| compound | symmetry | case | theory | result |
|---|---|---|---|---|
| CaF6Sn | No. 148 | point defect V_F, at the chemical potential limit most favorable to the defect | r2SCAN with HSE06 band edges | energy of formation for net charge +1 with the electron chemical potential at the VBM -3.57 eV; energy of formation for net charge 0 with the electron chemical potential at the VBM 1.86 eV; energy of formation for net charge -1 with the electron chemical potential at the VBM 7.95 eV |
| Al2Ca5P6 | No. 55 | point defect V_Al, at the chemical potential limit most favorable to the defect | r2SCAN with HSE06 band edges | energy of formation for net charge +3 with the electron chemical potential at the VBM 2.31 eV; energy of formation for net charge +2 with the electron chemical potential at the VBM 2.38 eV; energy of formation for net charge +1 with the electron chemical potential at the VBM 2.08 eV; energy of formation for net charge -1 with the electron chemical potential at the VBM 3.18 eV |
| B6O13Zn4 | No. 217 | point defect O_i, at the chemical potential limit most favorable to the defect | r2SCAN with HSE06 band edges | energy of formation for net charge +2 with the electron chemical potential at the VBM 2.51 eV; energy of formation for net charge +1 with the electron chemical potential at the VBM 1.93 eV; energy of formation for net charge 0 with the electron chemical potential at the VBM 3.03 eV; energy of formation for net charge -1 with the electron chemical potential at the VBM 6.19 eV; energy of formation for net charge -2 with the electron chemical potential at the VBM 10.38 eV |
| ordered CuIn0.5Al0.5S2 | No. 82 | point defect Mg_Cu, 2c site at fractional coordinates (0, 0.5, 0.25), growth optimized for forming this defect | r2SCAN with HSE06 band edges | energy of formation for net charge +1 with the electron chemical potential at the VBM -0.68 eV; energy of formation for net charge 0 with the electron chemical potential at the VBM 1.35 eV; energy of formation for net charge -1 with the electron chemical potential at the VBM 4.05 eV |